Calculated properties

r2SCAN predicts that V on Ti's site in Ti2AlC (P63/mmc) (remark: not checked against measurements) has a heat of solution of vanadium (references: bulk V and bulk Ti) of 0.44 eV.
ωB97M-V/SMD//B3LYP-D4 gives the aqueous cleavage of the Si-H bond of Si-H on the dimer of a nine-atom cage cut from Si(100) and capped with H (a cluster model of silicon) by NH2O⁻ (extra explicit waters: 3, etchant: 1 M, mechanism: associative) (remark: this method missed its lab check; the change with temperature is unreliable) an activation free energy at 80 °C (largest rise from the reactants or any earlier minimum) of 84.1 kJ/mol and a log10 of the Eyring rate constant per bond (s⁻¹) at 80 °C and 1 M etchant of 0.4.
HSE06 predicts that the complex formed by interstitial F and a B-on-Si substitution in zincblende GeSi (an ordered alloy, charge -1, spin 1/2, about C3v symmetry, nucleus: Ge with 1 F at 2.20 Å and 3 Si at 2.36 Å, with the most spin) (remark: this charge is never the stable one; probably depends on the cell's size; the isotropic part lacks core polarization) has a germanium-73 hyperfine tensor eigenvalue closest to zero of -40.1 MHz, an intermediate-magnitude principal value of the ⁷³Ge hyperfine tensor of -40.1 MHz and a germanium-73 hyperfine interaction along the principal axis of strongest coupling of -87.3 MHz.
RPBE on r2SCAN geometries gives interstitial Pt in hexagonal TaN (tantalum mononitride) (P-62m) (remark: not checked against measurements; may not be converged with the cell's size; it pushes an atom of N off its site) a Pt defect formation energy (reference: elemental bulk Pt) of 7.26 eV.
TASK on r2SCAN geometries gives AlSb (F-43m) with S on 6.25% of the Sb sites (1.1×10²¹ cm⁻³) (periodic array of neutral dopants, at the undoped r2SCAN+rVV10 lattice, no spin-orbit coupling) (remark: not checked against measurements; dopant states pin the Fermi level, so the carrier count is an estimate) a valence-band shift ΔEv relative to the undoped crystal, aligned at the host cores of -0.100 eV, a retained spectral weight at the valence band maximum (VBM) of 90 %, a S character of the VBM of 1.0 %, a VB edge exchange splitting (minority spin minus majority spin) of 0.007 eV, a ΔE_CBM (doped minus undoped, host cores aligned) of -0.204 eV and a retained spectral weight at the conduction band minimum (CBM) of 52 %.
harmonic transition-state theory on r2SCAN+rVV10//rev-vdW-DF2 predicts that the reaction RuF5* → RuF4* + F* on Ru/Si-terminated CsCl-type RuSi(110) precovered with 4.1 I per nm² (0.97 nm² cell) (remark: the same calculation in rev-vdW-DF2 missed its lab check on clean surfaces' barriers; the layer rearranges into a higher form than its reference, and a lower one may exist; no saddle, as the path falls straight to the products; may be too fast, as any rise to the separated fragments isn't counted) has a log10(reaction probability per collision from the gas) at 300 °C, site blocking by the layer ignored of 0.0.
HSE06 on r2SCAN+rVV10 geometries gives wurtzite-structure ZnO containing 25 at.% sodium and 25 at.% aluminum relative to total cations (0 GPa, Zn₂₄Na₁₂Al₁₂O₄₈ quasirandom supercell, single configuration) (remark: this method missed its lab check) a calculated electronic band gap (counting any defect levels) of 2.20 eV.
r2SCAN+rVV10 predicts that a surface Co atom (bonded to H and 9 Co, and to C of the adsorbate; 0.1 Å above the adsorbate-free surface's top heavy atom) beside intact adsorbed AlMe2Cl on clean (0001) surface of cobalt (coverage = 1.19/nm2) (remark: partly dissociated, with a bond stretched by over 18%; at best metastable, as a reacted form is lower) has a Co–H bond length of 1.84 Å, a length of the shortest cobalt–cobalt bond of 2.41 Å, a Co-Co bond length (max) of 2.51 Å and a d(Co–C_ads) of 2.30 Å.
RPBE on r2SCAN geometries predicts that Osᵢ diffusion in orthorhombic Mo₂C (dimolybdenum carbide) (Pbcn) (cell edges ordered a < c < b) (remark: not checked against measurements) has an Em along [001] of 0.55 eV, an activation energy for migration in three dimensions of 1.31 eV and a solution energy at the highest saddle point, relative to bulk Os of 6.64 eV.
rev-vdW-DF2 gives CpH(ads) → Cp(ads) + H(ads) on Rh(100) (remark: this method missed its lab check) a forward barrier Ea,fwd, referenced to the adsorbed reactant of 0.19 eV and an apparent activation energy relative to the gas-phase reactant of -2.45 eV.
r2SCAN+rVV10 predicts that the band of the bend of CH bonded to two C and Ru (mixed with the C-C stretch of CH bonded to two C and Ru; the 2nd highest in wavenumber of 7 such; 2 modes per cell) at the reacting site after the step RuCp2 → Ru(C5H5)* + C5H5* on clean (0001) surface of ruthenium (in-plane cell area of 1.0 nm²) (remark: not checked against measurements; the product may have lower forms) has a per-cell infrared absorption intensity for light polarized normal to the surface of 0.0 km/mol.
HSE06+D3(BJ) gives a tungsten vacancy close to the a-HfO₂/ML-WSe₂ interface (z = 3.2 Å into the ML WSe₂ from interface 2, site with 6 Se nearest neighbours) (remark: one site in one model) a total spin magnetization in charge state +1 of 1 μ_B, a minimum Se–Se distance across the vacancy (q = +1) of 3.09 Å and a peak single-atom spin from Hirshfeld population analysis, on Se, in the +1 charge state of 0.53 μ_B.
r2SCAN+rVV10 gives the reaction Si-C + CH3OH → Si-OCH3 + H-C of one molecule with one Si-C bond in amorphous silicon oxycarbide with 9% C and no H (modelled as Si42C10O64) (at one 1.93 Å bond picked as typical, with the attacked Si bonded to 2 O and 2 C, and the leaving C to 4 Si at angles of 109°, 113° and 117° to the bond, with the molecule beside it, before it reacts) (remark: the glass is a bond-switching model; other bonds change too) a Bader effective charge of the Si being attacked of 2.99 e, a Bader charge on the leaving C atom of -2.75 e, a Bader charge on the O atom of the molecule of -1.29 e and a net atomic charge of the transferred H from Bader analysis of 0.68 e.
r2SCAN ΔSCF on r2SCAN+rVV10 geometries gives a Cl atom (bonded to B; accepting an H bond from O; one of 3 alike) of intact adsorbed BCl3 on AlN(10-10), with one OH on each top Al and one H on each top N (coverage 1.08 per nm²) (remark: its lab check passed, but had no case like this; the surface is metastable, as it has a lower form; a bond of the surface opens) a Cl 2p3/2 binding energy (referenced to the vacuum level of the adsorbate-free surface, calibrated to one measured line) of 203.37 eV.
r2SCAN predicts that substitutional Mo on Ti sites at the (113) twin boundary of C54-TiSi₂ (1 solute atom per 0.72 nm², axes chosen with a < b < c) (remark: not checked against measurements) has a segregation energy at the most stable site, relative to a substitutional site in bulk TiSi₂ (negative = favorable segregation) of -0.04 eV.
a mean-field microkinetic model on r2SCAN+rVV10//rev-vdW-DF2 (worse than guessing on published processes) predicts that thermal ALD of Ni on Ni(111) from Ni(dmap)2, then O3 (doses: 10 Pa for 2 s then 100 Pa for 10 s, with 5 s purges, dmap: 1-dimethylamino-2-propoxide) (remark: this model missed its lab check; the growth of metal is probably false, as such processes give oxides; the model has no sink for the precursor's carbon, so any that stays limits growth; no sign that the precursor is stable; saturation is unsure, as dense layers rebuild the surface) has a highest temperature of the ALD window, scanned from 50 to 400 °C of 400 °C.
HSE06 predicts that a Pt-on-Ge substitution in α-quartz germanium oxide (remark: spin-orbit coupling matters here, and is left out; less sure for a partly filled d or f shell; the host's gap may be too narrow) has a double donor level (+2/+1) above Ev of 1.41 eV, a double donor level (+2/+1) below Ec of 4.17 eV, a donor level (+1/0) above Ev of 1.85 eV, a donor level (+1/0) below Ec of 3.73 eV, an acceptor level (0/−1) above Ev of 3.44 eV and an acceptor level (0/−1) below Ec of 2.14 eV.
HSE06 predicts that B on C's site next to Ge on Si's site in 4H-SiC (P63mc) (in its lowest form at each charge) (remark: not checked against measurements) has a ΔEf (q = 0) at a hydrostatic volume change ΔV/V0 = -1.5% of 165 meV, a ΔEf (q = 0) at a hydrostatic volume change ΔV/V0 = +1.5% of -162 meV, a formation energy at -2% (001) biaxial strain relative to the unstrained crystal, q = 0 of 301 meV, a formation energy at +2% (001) biaxial strain relative to the unstrained crystal, q = 0 of -367 meV, a strain-induced shift in formation energy for the lowest-energy defect orientation, uniaxial stress along [100], -1% strain, q = 0 of -5 meV and a strain-induced shift in formation energy for the lowest-energy defect orientation, uniaxial stress along [100], +1% strain, q = 0 of -114 meV.
HSE06 gives the complex formed by a N-on-B antisite and a C-on-B substitution in hexagonal boron nitride (at the measured lattice, charge 0, spin 1/2, about C1 symmetry, nucleus: N with 1 C at 1.28 Å and 1 B at 1.44 Å, 2.21 Å from the atom with the most spin) an atomic p spin population ρp (PAW sphere) of 0.036 electrons.
RPBE//rev-vdW-DF2 predicts that the surface reaction (CH₃)₃CNH₂_ads → CH₃C(CH₂)(CH₃)NH₂_ads + H_ads on Ir(111) with 2.9 × 10¹⁴ cm⁻² of preadsorbed CH₂CHCH₂ (in-plane cell area 1.03 nm²) (remark: any barrier to entering the layer is left out) has an apparent activation energy relative to the gas-phase reactant of 1.81 eV.
HSE06 (relaxed in HSE06) + transition-state theory with r2SCAN prefactors gives oxygen vacancy in amorphous In–Ga–Zn–O (In:Ga:Zn = 2:1:2) (averaged over samples) (remark: a learned potential made the glass; not checked against measurements) a log10 D_eff [cm²/s] (T = 100 °C, EF = CBM, trapping at q = 0) of -20.9.
r2SCAN gives the complex formed by interstitial F and a Mo-on-In substitution in c-indium sesquioxide (most stable configuration of each charge state) (remark: the supercell may bias an open shell's anisotropy; not checked against measurements) a lowest eigenvalue of the elastic dipole tensor in charge state 0 (positive for lattice expansion) of -0.7 eV, an intermediate eigenvalue of the elastic dipole tensor in charge state 0 (positive for lattice expansion) of 2.2 eV and a largest principal value of the elastic dipole tensor in charge state 0 (positive for lattice expansion) of 2.9 eV.
r2SCAN gives planar-constrained hexagonal h-Zn₀.₆₇Mg₀.₃₃O doped with Ga on 8.33% of cation sites and charge-balanced by 4.17% cation vacancies (0 GPa, Zn₂₆Mg₁₆Ga₄O₄₈ quasirandom supercell, single configuration) (remark: not checked against measurements) an energy above the wurtzite phase of 15.6 meV per formula unit.
PBEsol predicts that vacancy-compensated Nd-doped Pca2₁ HfO₂, Nd on 6.25% of cation sites and vacancies on 1.56% of O sites (lattice-matched to the polar phase's (111) plane under -2% biaxial strain, own minimum-energy orientation, cation disorder from a single Hf₃₀Nd₂O₆₃ SQS) (remark: not checked against measurements) has an energy above the polar Pca2_1 film of -0.9 meV per formula unit.